With r2SCAN meta-GGA, we obtain for a N-site vacancy (V$_\text{N}$) in wurtzite gallium nitride (space group P6$_{3}$mc) (spin state with total moment 0 μB for defect charge +1 and 1 μB for defect charge 0) (remark: one charge would lose its carrier to a band; from an extrapolated curve; such barriers missed their lab check, and real ones can be far lower) a Marcus capture barrier (electron capture at charge +1) of 0.21 eV and a Marcus capture barrier (hole capture at charge 0) of 1.11 eV.
Calculations on Br at the O position (Br$_\text{O}$) in alpha-alumina (space group R$\bar{3}$c) (net spin moment: 1 μB for charge +4, 2 μB for charge +3, metastable defect configuration for charge +3) with HISS (remark: it has rearranged away from the named sites; one charge is never the lowest (negative U); the spin is unsure; an unsure charge correction; such barriers missed their lab check, and real ones can be far lower) yield a Marcus capture barrier (electron capture at charge +4) of 2.44 eV, a classical capture barrier from the configuration-coordinate curves (hole capture at charge +3) of 0.03 eV and a Marcus capture barrier (hole capture at charge +3) of 0.02 eV.